{"compound": "TiO2", "space_group": "P42/nmc, #137", "method": "GLLB-SC", "calculated electronic band gap [eV]": 4.5, "experiment": "TiO2 (anatase, I41/amd): band gap 3.2 eV (bulk value)"}
{"compound": "Ni2B", "space_group": "I4/mcm, #140", "system": "(101) surface, 4.8 Å thick layer", "method": "GGA-PBE", "remark": "doubtful: it includes the strain energy of another functional's geometry", "surface energy [J/m^2]": 2.2}
{"compound": "In2GaAl3N6", "space_group": "Cm, #8", "method": "GGA-PBE", "lattice parameter along the a axis [Å]": 12.11, "lattice constant b [Å]": 3.273, "cell parameter along the c axis [Å]": 7.802}
{"compound": "BiSbSe3", "space_group": "C2/m, #12", "method": "PET-OMAD-S+D3(BJ) (machine-learned potential)", "volume per atom [Å³ per atom]": 25}